Computed values

crystal	system	functional	remark	result
isolated neutral Sr–I atom pair	lowest-energy state found, with respect to the isolated atoms	scalar-relativistic MP2	not checked against measurements	energy relative to the separated atoms at R = 1.5 Å 45.47 eV; energy relative to the separated atoms at R = 1.6 Å 32.28 eV; energy relative to the separated atoms at R = 1.8 Å 15.58 eV; energy relative to the separated atoms at R = 2 Å 6.365 eV; energy relative to the separated atoms at R = 2.2 Å 1.348 eV; energy relative to the separated atoms at R = 2.4 Å -1.301 eV
an extra Cu atom in amorphous Nb2O5	charge +1, mean over cells	DFT-r2SCAN	not checked against measurements; a learned potential made the glass	diffusion barrier for 10 Å of travel starting at the global-minimum site 0.78 eV
oxygen vacancy in amorphous mixed In–Zn oxide, metal ratio In:Zn = 2:1	168-atom model no. 7, E_F = E_CBM, chemical potential from ½O2	DFT-HSE06	a learned potential made the glass; not checked against measurements	formation energy at the most stable site in charge state +2 1.41 eV; formation energy at the most stable site in charge state 0 2.25 eV
La substituting for Hf paired with an O vacancy at the 180° domain wall on (100) in polar orthorhombic (Pca2₁) HfO2	same sign of tetragonal distortion in both domains, no polar-layer offset, defect of charge +1 at fractional coordinates (0, 0, 0) and (0.25, -0.25, -0.25) of the paraelectric parent, 3-coordinated oxygen site, wall area 51 Å² per defect	HSE06 on r²SCAN+rVV10 geometries	not checked against measurements; the wall slides freely from some places; the fixed cell favours places midway through a step; the wall is held partway through a step, so it depends on the defects' spacing; uncorrected for its images' field, which can attract the wall	defect binding energy at the domain wall, where positive values favor binding 0.095 eV